Relaxed structures from a DFT study of Si2H6 adsorbed on Co/Si-terminated CoSi(100) precovered with 4.3 PF3 per nm²

They can include metastable forms and reference structures, such as a clean host or a free molecule. Learned potentials proposed many of the starting structures, and made any amorphous part.

A slab (Co48F15H6P5Si50), relaxed in rev-vdW-DF2 with the first 48 atoms held:
124
Lattice="12.4992 0 0 -3.1248 9.3744 0 0 0 27.5" pbc="T T F"
Co 0 2.219 6
Co 6.25 2.219 6
Co 3.125 5.344 6
Co 9.374 5.344 6
Co 0 8.469 6
Co 6.25 8.469 6
Si 0.983 0 6.055
Si 7.232 0 6.055
Si 4.107 3.125 6.055
Si 10.357 3.125 6.055
Si 0.983 6.25 6.055
Si 7.232 6.25 6.055
Si 4.687 0.58 6.874
Si 10.937 0.58 6.874
Co 2.468 1.562 6.929
Co 8.718 1.562 6.929
Si 1.562 3.704 6.874
Si 7.812 3.704 6.874
Co -0.657 4.687 6.929
Co 5.593 4.687 6.929
Si -1.562 6.829 6.874
Si 4.687 6.829 6.874
Co 2.468 7.812 6.929
Co 8.718 7.812 6.929
Co 4.687 2.468 8.21
Co 10.937 2.468 8.21
Co 1.562 5.593 8.21
Co 7.812 5.593 8.21
Co -1.562 8.718 8.21
Co 4.687 8.718 8.21
Si 0.58 1.562 8.264
Si 6.829 1.562 8.264
Si 3.704 4.687 8.264
Si 9.954 4.687 8.264
Si 0.58 7.812 8.264
Si 6.829 7.812 8.264
Co 5.344 0 9.138
Co 11.594 0 9.138
Si 3.125 0.983 9.084
Si 9.374 0.983 9.084
Co 2.219 3.125 9.138
Co 8.469 3.125 9.138
Si 0 4.107 9.084
Si 6.25 4.107 9.084
Co -0.906 6.25 9.138
Co 5.344 6.25 9.138
Si 3.125 7.232 9.084
Si 9.374 7.232 9.084
Co 0.016 2.221 10.42
Co 6.264 2.218 10.421
Co 3.14 5.347 10.422
Co 9.39 5.343 10.418
Co 0.017 8.47 10.42
Co 6.258 8.47 10.422
Si 0.99 0.004 10.491
Si 7.232 0.007 10.498
Si 4.116 3.125 10.493
Si 10.361 3.129 10.484
Si 0.987 6.26 10.489
Si 7.237 6.256 10.486
Si 4.707 0.558 11.309
Si 10.948 0.569 11.291
Co 2.465 1.568 11.341
Co 8.71 1.563 11.346
Si 1.583 3.696 11.287
Si 7.828 3.683 11.303
Co -0.66 4.689 11.336
Co 5.588 4.687 11.342
Si -1.547 6.814 11.296
Si 4.707 6.818 11.294
Co 8.71 7.821 11.338
Co 2.461 7.812 11.354
Co 4.732 2.428 12.61
Co 10.979 2.443 12.587
Co 1.6 5.569 12.595
Co 7.853 5.573 12.585
Co -1.519 8.682 12.602
Co 4.719 8.691 12.61
Si 0.599 1.493 12.866
Si 6.845 1.479 12.93
Si 3.728 4.616 12.871
Si 9.96 4.618 12.851
Si 0.586 7.729 12.902
Si 6.842 7.753 12.87
Si 3.181 0.893 13.424
Si 9.448 0.891 13.427
Si 0.081 3.996 13.401
Si 6.335 3.998 13.419
Si 3.219 7.111 13.423
Si 9.432 7.144 13.42
Co 2.23 3.012 13.55
Co 8.487 3.004 13.549
Co -0.92 6.095 13.567
Co 5.376 6.118 13.556
Co 2.203 9.211 13.605
Co 8.479 9.263 13.557
H 8.991 3.525 14.934
P 11.839 0.197 15.586
P 2.412 3.325 15.583
P -1.011 5.944 15.621
P 5.744 6.297 15.579
P 2.003 9.039 15.662
Si 7.969 2.61 15.9
H 8.12 1.126 16.038
H 6.52 2.993 15.951
F 2.533 4.821 16.074
F 7.236 6.08 16.072
F 0.798 0.221 16.191
F 11.333 1.575 16.181
F -1.423 4.534 16.233
F 0.521 8.93 16.227
F 5.481 7.686 16.286
F 3.643 2.738 16.379
F -2.058 6.804 16.443
F 2.596 7.776 16.414
F 1.28 2.896 16.595
F 0.232 6.188 16.555
F 5.622 0.74 16.707
F 5.067 5.382 16.671
F 8.059 8.645 16.678
Si 8.778 3.433 17.966
H 8.802 4.92 18.029
H 10.116 2.877 18.309
H 7.767 2.916 18.939

A slab (Co48F15H6P5Si50), relaxed in rev-vdW-DF2 with the first 48 atoms held:
124
Lattice="12.4992 0 0 -3.1248 9.3744 0 0 0 27.5" pbc="T T F"
Co 0 2.219 6
Co 6.25 2.219 6
Co 3.125 5.344 6
Co 9.374 5.344 6
Co 0 8.469 6
Co 6.25 8.469 6
Si 0.983 0 6.055
Si 7.232 0 6.055
Si 4.107 3.125 6.055
Si 10.357 3.125 6.055
Si 0.983 6.25 6.055
Si 7.232 6.25 6.055
Si 4.687 0.58 6.874
Si 10.937 0.58 6.874
Co 2.468 1.562 6.929
Co 8.718 1.562 6.929
Si 1.562 3.704 6.874
Si 7.812 3.704 6.874
Co -0.657 4.687 6.929
Co 5.593 4.687 6.929
Si -1.562 6.829 6.874
Si 4.687 6.829 6.874
Co 2.468 7.812 6.929
Co 8.718 7.812 6.929
Co 4.687 2.468 8.21
Co 10.937 2.468 8.21
Co 1.562 5.593 8.21
Co 7.812 5.593 8.21
Co -1.562 8.718 8.21
Co 4.687 8.718 8.21
Si 0.58 1.562 8.264
Si 6.829 1.562 8.264
Si 3.704 4.687 8.264
Si 9.954 4.687 8.264
Si 0.58 7.812 8.264
Si 6.829 7.812 8.264
Co 5.344 0 9.138
Co 11.594 0 9.138
Si 3.125 0.983 9.084
Si 9.374 0.983 9.084
Co 2.219 3.125 9.138
Co 8.469 3.125 9.138
Si 0 4.107 9.084
Si 6.25 4.107 9.084
Co -0.906 6.25 9.138
Co 5.344 6.25 9.138
Si 3.125 7.232 9.084
Si 9.374 7.232 9.084
Co 0.015 2.221 10.421
Co 6.265 2.223 10.423
Co 3.138 5.344 10.418
Co 9.388 5.344 10.423
Co 0.013 8.469 10.422
Co 6.268 8.468 10.417
Si 0.986 0.006 10.49
Si 7.24 0.003 10.483
Si 4.11 3.135 10.488
Si 10.363 3.131 10.495
Si 0.987 6.251 10.492
Si 7.236 6.252 10.493
Si 4.702 0.573 11.287
Si 10.96 0.561 11.296
Co 2.46 1.564 11.344
Co 8.719 1.56 11.335
Si 1.577 3.687 11.302
Si 7.835 3.689 11.307
Co 5.584 4.693 11.342
Si -1.546 6.814 11.296
Si 4.7 6.814 11.294
Co 2.461 7.82 11.339
Co 8.714 7.808 11.345
Co -0.665 4.691 11.353
Co 4.719 2.449 12.591
Co 10.978 2.433 12.604
Co 1.606 5.559 12.6
Co 7.848 5.565 12.605
Co -1.522 8.692 12.595
Co 4.732 8.687 12.588
Si 6.843 1.506 12.83
Si 0.593 1.487 12.893
Si 3.714 4.616 12.892
Si 9.97 4.608 12.912
Si 6.844 7.735 12.886
Si 0.602 7.752 12.861
Si 3.21 0.873 13.418
Si 9.451 0.872 13.409
Si 0.067 4.014 13.437
Si 6.316 4.012 13.421
Si 3.185 7.147 13.421
Si 9.463 7.117 13.424
Co 2.224 2.979 13.571
Co 8.462 2.979 13.566
Co -0.876 6.142 13.569
Co 5.335 6.125 13.562
Co 8.482 9.223 13.562
Co 2.246 9.275 13.551
H 8.101 2.562 15.027
P 5.748 0.265 15.549
P 2.353 3.03 15.635
P 5.388 6.269 15.621
P -0.511 6.496 15.576
P 8.569 9.318 15.622
H 8.801 5.072 15.84
H 10.543 3.322 15.884
Si 9.078 3.606 15.89
F 7.224 0.054 16.091
F 5.58 1.754 16.075
F 0.963 6.301 16.115
F -0.741 7.966 16.117
F 0.274 0.862 16.317
F 3.391 4.001 16.323
F 6.246 7.41 16.297
F 10.45 0.49 16.437
F 4.058 6.555 16.428
F 2.755 1.741 16.46
F 1.095 3.45 16.498
F 5.933 5.08 16.514
F 8.848 8.027 16.495
F 1.871 8.924 16.731
F -1.245 5.747 16.759
Si 8.301 2.869 17.998
H 8.59 1.424 18.214
H 6.846 3.123 18.186
H 9.075 3.679 18.988

A slab (Co48F15H6P5Si50), relaxed in rev-vdW-DF2 with the first 48 atoms held:
124
Lattice="12.4992 0 0 -3.1248 9.3744 0 0 0 27.5" pbc="T T F"
Co 0 2.219 6
Co 6.25 2.219 6
Co 3.125 5.344 6
Co 9.374 5.344 6
Co 0 8.469 6
Co 6.25 8.469 6
Si 0.983 0 6.055
Si 7.232 0 6.055
Si 4.107 3.125 6.055
Si 10.357 3.125 6.055
Si 0.983 6.25 6.055
Si 7.232 6.25 6.055
Si 4.687 0.58 6.874
Si 10.937 0.58 6.874
Co 2.468 1.562 6.929
Co 8.718 1.562 6.929
Si 1.562 3.704 6.874
Si 7.812 3.704 6.874
Co -0.657 4.687 6.929
Co 5.593 4.687 6.929
Si -1.562 6.829 6.874
Si 4.687 6.829 6.874
Co 2.468 7.812 6.929
Co 8.718 7.812 6.929
Co 4.687 2.468 8.21
Co 10.937 2.468 8.21
Co 1.562 5.593 8.21
Co 7.812 5.593 8.21
Co -1.562 8.718 8.21
Co 4.687 8.718 8.21
Si 0.58 1.562 8.264
Si 6.829 1.562 8.264
Si 3.704 4.687 8.264
Si 9.954 4.687 8.264
Si 0.58 7.812 8.264
Si 6.829 7.812 8.264
Co 5.344 0 9.138
Co 11.594 0 9.138
Si 3.125 0.983 9.084
Si 9.374 0.983 9.084
Co 2.219 3.125 9.138
Co 8.469 3.125 9.138
Si 0 4.107 9.084
Si 6.25 4.107 9.084
Co -0.906 6.25 9.138
Co 5.344 6.25 9.138
Si 3.125 7.232 9.084
Si 9.374 7.232 9.084
Co 0.015 2.219 10.419
Co 6.263 2.219 10.421
Co 3.139 5.343 10.422
Co 9.39 5.348 10.421
Co 0.014 8.473 10.423
Co 6.264 8.466 10.421
Si 0.984 0.009 10.491
Si 4.11 3.13 10.485
Si 10.366 3.127 10.489
Si 0.991 6.257 10.492
Si 7.234 6.259 10.488
Si 4.114 9.372 10.493
Si 4.703 0.571 11.293
Si 10.951 0.56 11.301
Co 2.457 1.568 11.347
Co 8.715 1.566 11.339
Si 1.573 3.691 11.299
Si 7.835 3.695 11.283
Co -0.662 4.695 11.339
Co 5.592 4.68 11.338
Si -1.544 6.824 11.29
Si 4.701 6.805 11.308
Co 8.71 7.814 11.346
Co 2.463 7.818 11.354
Co 4.72 2.449 12.591
Co 10.979 2.433 12.6
Co 1.604 5.566 12.604
Co 7.851 5.569 12.589
Co -1.528 8.697 12.598
Co 4.728 8.676 12.606
Si 0.585 1.486 12.902
Si 6.853 1.492 12.854
Si 3.703 4.618 12.862
Si 9.976 4.625 12.856
Si 6.837 7.722 12.901
Si 0.602 7.754 12.871
Si 3.197 0.882 13.421
Si 9.434 0.885 13.426
Si 0.058 4.021 13.423
Si 6.342 3.984 13.401
Si 9.455 7.122 13.416
Co 8.491 3.014 13.549
Si 3.197 7.142 13.461
Co 2.213 2.987 13.57
Co -0.888 6.145 13.559
Co 5.335 6.089 13.561
Co 8.461 9.226 13.576
Co 2.236 9.279 13.565
H 5.598 5.375 14.924
P 5.586 0.351 15.572
P 2.241 3.117 15.632
P 8.817 3.355 15.559
P -0.594 6.491 15.577
P 8.511 9.235 15.642
Si 5.092 6.687 15.9
H 5.794 7.995 15.918
F 5.379 1.864 16.005
F 10.286 3.224 16.121
F 8.504 4.811 16.106
H 3.619 6.887 16.093
F -0.879 7.952 16.113
F 0.864 6.331 16.172
F 6.986 0.157 16.278
F 3.143 4.224 16.328
F 0.291 0.623 16.401
F 0.899 3.449 16.407
F 8.614 7.867 16.441
F 10.432 0.469 16.475
F 2.691 1.909 16.543
F 8.094 2.563 16.712
F -1.361 5.721 16.715
F 1.58 9.069 16.701
H 5.819 4.03 17.604
Si 5.766 5.501 17.839
H 7.102 5.986 18.291
H 4.751 5.795 18.894

A slab (Co48F15H6P5Si50), relaxed in rev-vdW-DF2 with the first 48 atoms held:
124
Lattice="12.4992 0 0 -3.1248 9.3744 0 0 0 27.5" pbc="T T F"
Co 0 2.219 6
Co 6.25 2.219 6
Co 3.125 5.344 6
Co 9.374 5.344 6
Co 0 8.469 6
Co 6.25 8.469 6
Si 0.983 0 6.055
Si 7.232 0 6.055
Si 4.107 3.125 6.055
Si 10.357 3.125 6.055
Si 0.983 6.25 6.055
Si 7.232 6.25 6.055
Si 4.687 0.58 6.874
Si 10.937 0.58 6.874
Co 2.468 1.562 6.929
Co 8.718 1.562 6.929
Si 1.562 3.704 6.874
Si 7.812 3.704 6.874
Co -0.657 4.687 6.929
Co 5.593 4.687 6.929
Si -1.562 6.829 6.874
Si 4.687 6.829 6.874
Co 2.468 7.812 6.929
Co 8.718 7.812 6.929
Co 4.687 2.468 8.21
Co 10.937 2.468 8.21
Co 1.562 5.593 8.21
Co 7.812 5.593 8.21
Co -1.562 8.718 8.21
Co 4.687 8.718 8.21
Si 0.58 1.562 8.264
Si 6.829 1.562 8.264
Si 3.704 4.687 8.264
Si 9.954 4.687 8.264
Si 0.58 7.812 8.264
Si 6.829 7.812 8.264
Co 5.344 0 9.138
Co 11.594 0 9.138
Si 3.125 0.983 9.084
Si 9.374 0.983 9.084
Co 2.219 3.125 9.138
Co 8.469 3.125 9.138
Si 0 4.107 9.084
Si 6.25 4.107 9.084
Co -0.906 6.25 9.138
Co 5.344 6.25 9.138
Si 3.125 7.232 9.084
Si 9.374 7.232 9.084
Co 0.012 2.221 10.423
Co 6.268 2.218 10.42
Co 3.137 5.347 10.423
Co 9.392 5.343 10.419
Co 0.016 8.467 10.419
Co 6.262 8.473 10.423
Si 0.989 0.003 10.491
Si 7.237 0.009 10.493
Si 4.115 3.128 10.487
Si 10.359 3.128 10.491
Si 0.985 6.257 10.492
Si 7.24 6.256 10.485
Si 4.703 0.56 11.297
Si 10.949 0.571 11.299
Co 2.462 1.565 11.34
Si 1.58 3.695 11.29
Si 7.829 3.687 11.3
Co 5.585 4.698 11.333
Si -1.542 6.808 11.299
Si 4.704 6.828 11.29
Co 2.463 7.814 11.347
Co 8.712 7.819 11.339
Co 8.715 1.562 11.35
Co -0.663 4.682 11.35
Co 4.731 2.434 12.592
Co 10.97 2.443 12.604
Co 1.596 5.569 12.6
Co 7.852 5.57 12.588
Co -1.515 8.678 12.595
Co 4.727 8.701 12.606
Si 3.723 4.627 12.85
Si 0.601 1.499 12.865
Si 6.839 1.486 12.881
Si 9.956 4.61 12.884
Si 0.589 7.729 12.903
Si 6.849 7.762 12.868
Si 3.192 0.885 13.422
Si 0.09 3.988 13.423
Si 6.302 4.02 13.409
Si 3.208 7.123 13.419
Si 9.439 7.13 13.413
Si 9.454 0.899 13.461
Co 2.25 3.011 13.553
Co 8.442 3.003 13.561
Co -0.906 6.091 13.577
Co 5.363 6.143 13.553
Co 2.218 9.228 13.57
Co 8.502 9.26 13.564
H 7.944 3.451 14.959
P 12.074 0.071 15.575
P 2.638 3.319 15.56
P -0.886 6.09 15.644
P 5.704 6.435 15.568
P 2.325 9.277 15.631
Si 9.078 2.661 15.903
H 10.402 3.318 15.945
F -2.07 9.124 16.041
H 9.243 1.176 16.053
F 4.13 3.132 16.06
F 2.406 4.768 16.146
F 7.146 6.097 16.136
F 5.586 7.909 16.135
F 6.52 0.847 16.33
F 11.977 1.491 16.264
F 10.233 6.198 16.422
F -0.109 7.214 16.433
F 4.204 0.357 16.491
F -0.313 4.865 16.473
F 2.665 7.97 16.458
F 1.944 2.514 16.72
F 4.881 5.732 16.712
F 8.207 8.633 16.704
H 6.418 3.452 17.57
Si 7.876 3.316 17.843
H 8.419 4.619 18.325
H 8.098 2.266 18.881

A slab (Co48F15H6P5Si50), relaxed in rev-vdW-DF2 with the first 48 atoms held:
124
Lattice="12.4992 0 0 -3.1248 9.3744 0 0 0 27.5" pbc="T T F"
Co 0 2.219 6
Co 6.25 2.219 6
Co 3.125 5.344 6
Co 9.374 5.344 6
Co 0 8.469 6
Co 6.25 8.469 6
Si 0.983 0 6.055
Si 7.232 0 6.055
Si 4.107 3.125 6.055
Si 10.357 3.125 6.055
Si 0.983 6.25 6.055
Si 7.232 6.25 6.055
Si 4.687 0.58 6.874
Si 10.937 0.58 6.874
Co 2.468 1.562 6.929
Co 8.718 1.562 6.929
Si 1.562 3.704 6.874
Si 7.812 3.704 6.874
Co -0.657 4.687 6.929
Co 5.593 4.687 6.929
Si -1.562 6.829 6.874
Si 4.687 6.829 6.874
Co 2.468 7.812 6.929
Co 8.718 7.812 6.929
Co 4.687 2.468 8.21
Co 10.937 2.468 8.21
Co 1.562 5.593 8.21
Co 7.812 5.593 8.21
Co -1.562 8.718 8.21
Co 4.687 8.718 8.21
Si 0.58 1.562 8.264
Si 6.829 1.562 8.264
Si 3.704 4.687 8.264
Si 9.954 4.687 8.264
Si 0.58 7.812 8.264
Si 6.829 7.812 8.264
Co 5.344 0 9.138
Co 11.594 0 9.138
Si 3.125 0.983 9.084
Si 9.374 0.983 9.084
Co 2.219 3.125 9.138
Co 8.469 3.125 9.138
Si 0 4.107 9.084
Si 6.25 4.107 9.084
Co -0.906 6.25 9.138
Co 5.344 6.25 9.138
Si 3.125 7.232 9.084
Si 9.374 7.232 9.084
Co 0.016 2.221 10.42
Co 6.264 2.217 10.421
Co 3.14 5.347 10.422
Co 9.39 5.343 10.417
Co 0.017 8.47 10.42
Co 6.258 8.47 10.422
Si 0.99 0.004 10.491
Si 7.232 0.007 10.498
Si 4.116 3.124 10.493
Si 10.361 3.129 10.484
Si 0.987 6.26 10.489
Si 7.237 6.256 10.486
Si 4.707 0.558 11.309
Si 10.949 0.569 11.291
Co 2.466 1.568 11.341
Co 8.71 1.563 11.346
Si 1.582 3.697 11.287
Si 7.828 3.683 11.303
Co -0.661 4.69 11.336
Co 5.588 4.687 11.342
Si -1.548 6.814 11.296
Si 4.707 6.818 11.294
Co 8.71 7.821 11.339
Co 2.461 7.812 11.354
Co 4.732 2.428 12.61
Co 10.979 2.444 12.587
Co 1.6 5.569 12.595
Co 7.853 5.573 12.585
Co -1.52 8.683 12.602
Co 4.719 8.691 12.61
Si 0.599 1.493 12.866
Si 6.845 1.478 12.929
Si 3.728 4.616 12.871
Si 9.96 4.618 12.851
Si 0.586 7.729 12.9
Si 6.842 7.753 12.87
Si 3.18 0.893 13.425
Si 9.448 0.891 13.427
Si 0.08 3.997 13.401
Si 6.334 3.997 13.418
Si 3.219 7.111 13.423
Si 9.432 7.145 13.422
Co 2.229 3.013 13.549
Co 8.486 3.003 13.548
Co -0.92 6.096 13.567
Co 5.376 6.118 13.555
Co 2.203 9.21 13.605
Co 8.48 9.264 13.558
H 8.987 3.521 14.935
P 11.839 0.206 15.586
P 2.405 3.329 15.583
P -1.006 5.95 15.62
P 5.755 6.298 15.577
P 2.002 9.034 15.662
Si 7.958 2.612 15.899
H 6.509 2.994 15.943
H 8.107 1.127 16.038
F 2.567 4.822 16.069
F 7.252 6.087 16.059
F 0.798 0.253 16.188
F 11.316 1.579 16.179
F -1.461 4.554 16.235
F 0.521 8.905 16.225
F 5.492 7.686 16.286
F 3.609 2.709 16.395
F -2.017 6.845 16.45
F 2.611 7.779 16.415
F 0.252 6.152 16.546
F 1.248 2.94 16.584
F 5.606 0.742 16.708
F 5.091 5.38 16.674
F 8.075 8.648 16.683
Si 8.759 3.436 17.968
H 8.781 4.923 18.033
H 10.095 2.88 18.316
H 7.745 2.917 18.938

A slab (Co48F15H6P5Si50), relaxed in rev-vdW-DF2 with the first 48 atoms held:
124
Lattice="12.4992 0 0 -3.1248 9.3744 0 0 0 27.5" pbc="T T F"
Co 0 2.219 6
Co 6.25 2.219 6
Co 3.125 5.344 6
Co 9.374 5.344 6
Co 0 8.469 6
Co 6.25 8.469 6
Si 0.983 0 6.055
Si 7.232 0 6.055
Si 4.107 3.125 6.055
Si 10.357 3.125 6.055
Si 0.983 6.25 6.055
Si 7.232 6.25 6.055
Si 4.687 0.58 6.874
Si 10.937 0.58 6.874
Co 2.468 1.562 6.929
Co 8.718 1.562 6.929
Si 1.562 3.704 6.874
Si 7.812 3.704 6.874
Co -0.657 4.687 6.929
Co 5.593 4.687 6.929
Si -1.562 6.829 6.874
Si 4.687 6.829 6.874
Co 2.468 7.812 6.929
Co 8.718 7.812 6.929
Co 4.687 2.468 8.21
Co 10.937 2.468 8.21
Co 1.562 5.593 8.21
Co 7.812 5.593 8.21
Co -1.562 8.718 8.21
Co 4.687 8.718 8.21
Si 0.58 1.562 8.264
Si 6.829 1.562 8.264
Si 3.704 4.687 8.264
Si 9.954 4.687 8.264
Si 0.58 7.812 8.264
Si 6.829 7.812 8.264
Co 5.344 0 9.138
Co 11.594 0 9.138
Si 3.125 0.983 9.084
Si 9.374 0.983 9.084
Co 2.219 3.125 9.138
Co 8.469 3.125 9.138
Si 0 4.107 9.084
Si 6.25 4.107 9.084
Co -0.906 6.25 9.138
Co 5.344 6.25 9.138
Si 3.125 7.232 9.084
Si 9.374 7.232 9.084
Co 0.015 2.221 10.418
Co 6.261 2.21 10.415
Co 3.143 5.349 10.425
Co 9.385 5.35 10.425
Co 0.016 8.473 10.422
Co 6.264 8.469 10.421
Si 0.987 0.011 10.49
Si 7.236 0.001 10.496
Si 4.108 3.127 10.486
Si 10.362 3.13 10.49
Si 0.991 6.258 10.492
Si 7.233 6.25 10.493
Si 4.706 0.57 11.295
Si 10.957 0.565 11.298
Co 2.46 1.566 11.345
Co 8.714 1.57 11.335
Si 1.577 3.688 11.301
Si 7.819 3.694 11.302
Co -0.668 4.692 11.339
Co 5.609 4.653 11.3
Si -1.542 6.823 11.29
Si 4.7 6.806 11.305
Co 8.712 7.813 11.344
Co 2.469 7.814 11.36
Co 10.988 2.437 12.598
Co 4.728 2.457 12.592
Co 1.599 5.562 12.592
Co 7.85 5.577 12.611
Co -1.523 8.7 12.596
Co 4.737 8.711 12.607
Si 0.596 1.489 12.906
Si 6.845 1.522 12.868
Si 3.721 4.635 12.875
Si 9.976 4.622 12.863
Si 0.606 7.75 12.865
Si 6.848 7.753 12.879
Si 3.209 0.888 13.423
Si 9.444 0.9 13.417
Si 0.07 4.021 13.426
Si 6.316 4.042 13.442
Co 5.324 6.166 13.42
Si 9.463 7.125 13.415
Si 3.218 7.144 13.474
Co 2.228 2.995 13.561
Co 8.497 3.01 13.553
Co -0.885 6.142 13.553
Co 8.473 9.227 13.57
Co 2.232 9.28 13.551
P 5.664 0.176 15.582
P 2.343 3.108 15.623
P 8.809 3.275 15.582
P -0.61 6.474 15.573
P 8.424 9.184 15.637
F 5.559 1.654 16.137
F 10.289 3.118 16.118
F -0.89 7.93 16.125
F 8.489 4.689 16.209
F 0.843 6.292 16.169
F 3.945 9.18 16.199
F 3.337 4.136 16.294
F 10.199 0.171 16.386
F 1.046 3.497 16.446
F 8.704 7.835 16.421
F 0.01 0.742 16.473
F 2.739 1.844 16.487
F 8.108 2.402 16.688
F -1.389 5.688 16.692
F 1.649 8.867 16.686
H -0.948 3.303 18.576
H 2.158 5.523 18.615
H 0.16 6.586 19.482
H 1.005 2.285 19.591
Si 0.02 3.402 19.707
Si 1.13 5.47 19.696
H -0.731 3.241 20.988
H 1.815 5.683 21.006

A slab (Co48F15H6P5Si50), relaxed in rev-vdW-DF2 with the first 48 atoms held:
124
Lattice="12.4992 0 0 -3.1248 9.3744 0 0 0 27.5" pbc="T T F"
Co 0 2.219 6
Co 6.25 2.219 6
Co 3.125 5.344 6
Co 9.374 5.344 6
Co 0 8.469 6
Co 6.25 8.469 6
Si 0.983 0 6.055
Si 7.232 0 6.055
Si 4.107 3.125 6.055
Si 10.357 3.125 6.055
Si 0.983 6.25 6.055
Si 7.232 6.25 6.055
Si 4.687 0.58 6.874
Si 10.937 0.58 6.874
Co 2.468 1.562 6.929
Co 8.718 1.562 6.929
Si 1.562 3.704 6.874
Si 7.812 3.704 6.874
Co -0.657 4.687 6.929
Co 5.593 4.687 6.929
Si -1.562 6.829 6.874
Si 4.687 6.829 6.874
Co 2.468 7.812 6.929
Co 8.718 7.812 6.929
Co 4.687 2.468 8.21
Co 10.937 2.468 8.21
Co 1.562 5.593 8.21
Co 7.812 5.593 8.21
Co -1.562 8.718 8.21
Co 4.687 8.718 8.21
Si 0.58 1.562 8.264
Si 6.829 1.562 8.264
Si 3.704 4.687 8.264
Si 9.954 4.687 8.264
Si 0.58 7.812 8.264
Si 6.829 7.812 8.264
Co 5.344 0 9.138
Co 11.594 0 9.138
Si 3.125 0.983 9.084
Si 9.374 0.983 9.084
Co 2.219 3.125 9.138
Co 8.469 3.125 9.138
Si 0 4.107 9.084
Si 6.25 4.107 9.084
Co -0.906 6.25 9.138
Co 5.344 6.25 9.138
Si 3.125 7.232 9.084
Si 9.374 7.232 9.084
Co 0.014 2.222 10.419
Co 6.26 2.21 10.416
Co 3.142 5.35 10.426
Co 9.384 5.35 10.425
Co 0.015 8.475 10.423
Co 6.262 8.469 10.422
Si 0.987 0.011 10.49
Si 7.236 0.002 10.496
Si 4.108 3.128 10.486
Si 10.361 3.131 10.49
Si 0.991 6.259 10.492
Si 7.233 6.25 10.493
Si 4.705 0.571 11.297
Si 10.956 0.565 11.298
Co 2.459 1.567 11.346
Co 8.712 1.571 11.335
Si 1.576 3.689 11.302
Si 7.819 3.694 11.303
Co -0.669 4.693 11.339
Co 5.608 4.653 11.301
Si -1.542 6.823 11.291
Si 4.699 6.806 11.306
Co 8.711 7.812 11.343
Co 2.468 7.814 11.36
Co 10.986 2.437 12.599
Co 4.726 2.457 12.594
Co 1.598 5.562 12.592
Co 7.849 5.576 12.611
Co -1.523 8.7 12.596
Co 4.735 8.712 12.608
Si 0.596 1.49 12.907
Si 6.845 1.524 12.871
Si 3.721 4.635 12.878
Si 9.976 4.621 12.867
Si 0.605 7.75 12.868
Si 6.846 7.753 12.877
Si 3.206 0.89 13.426
Si 9.442 0.9 13.417
Si 0.067 4.021 13.425
Si 6.314 4.043 13.445
Co 5.323 6.167 13.422
Si 9.462 7.124 13.413
Si 3.217 7.144 13.474
Co 2.225 2.997 13.566
Co 8.496 3.011 13.557
Co -0.885 6.142 13.554
Co 8.471 9.228 13.568
Co 2.232 9.281 13.552
P 5.657 0.171 15.585
P 2.317 3.125 15.632
P 8.796 3.27 15.589
P -0.623 6.469 15.578
P 8.424 9.174 15.634
F 5.552 1.646 16.149
F 10.273 3.121 16.136
F -0.9 7.928 16.125
F 8.461 4.678 16.222
F 0.82 6.277 16.191
F 3.936 9.171 16.205
F 3.262 4.197 16.307
F 10.21 0.186 16.389
F 1 3.464 16.442
F 8.673 7.812 16.407
F 0.035 0.701 16.475
F 2.759 1.882 16.504
F 8.098 2.384 16.688
F -1.423 5.69 16.685
F 1.639 8.854 16.68
H 5.736 4.186 18.015
H 4.277 1.094 19.356
H 6.696 1.009 19.494
Si 5.585 3.993 19.49
H 4.334 4.681 19.929
Si 5.477 1.709 20.002
H 6.748 4.634 20.173
H 5.387 1.51 21.479
